First-principles data

According to DFT (r2SCAN), ordered ZnTe0.25Se0.75 in No. 121 (temperature: 300) has a LTC in the direction of easiest heat flow at 300 K from the phonon Boltzmann equation at the r2SCAN level of 12.73 W m⁻¹ K⁻¹, an isotope-pure κph at T = 300 K, averaged over directions (BTE, r2SCAN) of 13.18 W m⁻¹ K⁻¹, a four-phonon contribution to the total scattering rate of heat-carrying phonons at 300 K (BTE, r2SCAN) of 14.4 %, a phonon MFP at 50% of cumulative κL at 300 K from the Boltzmann transport equation with r2SCAN of 150.4 nm, a r2SCAN phonon thermal conductivity in the a direction at 300 K from Boltzmann transport theory of 12.73 W m⁻¹ K⁻¹ and a phonon thermal conductivity along b at 300 K from r²SCAN Boltzmann transport calculations of 12.73 W m⁻¹ K⁻¹.
According to DFT (r2SCAN), ordered Mg0.25Zn0.75O in No. 8 has a LTC in the direction of easiest heat flow at 300 K from the phonon Boltzmann equation at the r2SCAN level of 31.93 W m⁻¹ K⁻¹.
At the DFT (r2SCAN) level, YSr2SbO6 in No. 14 (temperature: 300) shows a LTC in the direction of easiest heat flow at 300 K from the phonon Boltzmann equation at the r2SCAN level of 3.57 W m⁻¹ K⁻¹, an isotope-pure κph at T = 300 K, averaged over directions (BTE, r2SCAN) of 3.37 W m⁻¹ K⁻¹, a four-phonon contribution to the total scattering rate of heat-carrying phonons at 300 K (BTE, r2SCAN) of 10.0 %, a phonon MFP at 50% of cumulative κL at 300 K from the Boltzmann transport equation with r2SCAN of 32.0 nm, a r2SCAN phonon thermal conductivity in the a direction at 300 K from Boltzmann transport theory of 3.24 W m⁻¹ K⁻¹ and a phonon thermal conductivity along b at 300 K from r²SCAN Boltzmann transport calculations of 3.29 W m⁻¹ K⁻¹.
According to DFT (r2SCAN), NaYSe2 in R-3m (temperature: 300) has a LTC in the direction of easiest heat flow at 300 K from the phonon Boltzmann equation at the r2SCAN level of 5.81 W m⁻¹ K⁻¹, an isotope-pure κph at T = 300 K, averaged over directions (BTE, r2SCAN) of 4.53 W m⁻¹ K⁻¹, a four-phonon contribution to the total scattering rate of heat-carrying phonons at 300 K (BTE, r2SCAN) of 15.0 %, a phonon MFP at 50% of cumulative κL at 300 K from the Boltzmann transport equation with r2SCAN of 18.8 nm, a r2SCAN phonon thermal conductivity in the a direction at 300 K from Boltzmann transport theory of 5.81 W m⁻¹ K⁻¹ and a phonon thermal conductivity along b at 300 K from r²SCAN Boltzmann transport calculations of 5.81 W m⁻¹ K⁻¹.